First-principles data

1. (110)-oriented AuPt3 surface in P4/mmm, tetragonal, 5.9 Å film: r²SCAN mean nearest-neighbor separation 2.754 Å, separation of the film's two opposite outermost atomic planes 4.311 Å, min. internuclear distance 2.708 Å